Calculated properties

TaPd12In3 (Cmmm) was studied in r2SCAN meta-GGA, where its formation energy per atom equals -0.53 eV atom⁻¹.
Within HSE06 hybrid DFT, LiV(PO4)F (P-1) is found to have a formation energy per atom of -2.72 eV atom⁻¹.
CaNbO₃ (Pnma) was studied in r2SCAN meta-GGA, where its formation energy per atom equals -3.06 eV atom⁻¹.
Ti₃Tc₂Tl (P4/mmm) was studied in r2SCAN meta-GGA, where its formation energy per atom equals -0.41 eV atom⁻¹.